* 6-layer WSe₂ multilayer stacked AbA BcB CaC AbA CaC AbA from the bottom up, atomic planes listed from the bottom, A/B/C for anions and a/b/c for cations: optB86b-vdW (remark: not checked against measurements) electrostatic potential offset of layer 2 relative to layer 1 (averaged over each layer's atoms, layers labelled from the bottom) -41.0 mV, electrostatic potential offset of layer 3 relative to layer 2 (averaged over each layer's atoms, layers labelled from the bottom) -50.6 mV, electrostatic potential offset of layer 4 relative to layer 3 (averaged over each layer's atoms, layers labelled from the bottom) -48.7 mV, electrostatic potential offset of layer 5 relative to layer 4 (averaged over each layer's atoms, layers labelled from the bottom) 47.5 mV, electrostatic potential offset of layer 6 relative to layer 5 (averaged over each layer's atoms, layers labelled from the bottom) -57.2 mV
* GaS multilayer of 4 layers with stacking sequence AbbA, CaaC, AccA, CaaC, atomic planes listed from the bottom, A/B/C for anions and a/b/c for cations: optB86b-vdW (remark: not checked against measurements) electrostatic potential offset of layer 2 relative to layer 1 (averaged over each layer's atoms, layers labelled from the bottom) 22.2 mV, electrostatic potential offset of layer 3 relative to layer 2 (averaged over each layer's atoms, layers labelled from the bottom) -0.3 mV, electrostatic potential offset of layer 4 relative to layer 3 (averaged over each layer's atoms, layers labelled from the bottom) -7.5 mV
* 4-layer GaSe with AbbA BccB CbbC AccA stacking, atomic planes listed from the bottom, A/B/C for anions and a/b/c for cations: optB86b-vdW (remark: not checked against measurements) electrostatic potential offset of layer 2 relative to layer 1 (averaged over each layer's atoms, layers labelled from the bottom) -13.6 mV, electrostatic potential offset of layer 3 relative to layer 2 (averaged over each layer's atoms, layers labelled from the bottom) 0.0 mV, electrostatic potential offset of layer 4 relative to layer 3 (averaged over each layer's atoms, layers labelled from the bottom) 13.6 mV